- BaHf₂S₆Sn [P2₁/m]: r2SCAN+rVV10 formation energy -1.70 eV/atom
- Ba3Mg2 [R-3]: r2SCAN formation energy 0.00 eV/atom
- Sr2Th2GeSe3 [I4/mmm]: r2SCAN formation energy -1.75 eV/atom
- Co₃NaO₆ [C2/m]: PBEsol formation energy -1.24 eV/atom